Calculations on In2GaYN4 [Pm] (+2% uniaxial strain along [001]) with GW (G0W0 from PBE) yield a theoretical band gap Eg of 1.1 eV.

With LAK, we obtain for Na2Nb2O3Se3 [R3] a theoretical band gap Eg of 0.9 eV.

With HSE06@PBE, we obtain for a free-standing 2D crystal of CdSeMoO6 (-3% biaxial strain in its plane) a theoretical band gap Eg of 5.0 eV.

Calculations on Mo2SSe2Te [P3m1] (-2.25% uniaxial strain along [0001]) with B3LYP yield a theoretical band gap Eg of 1.1 eV.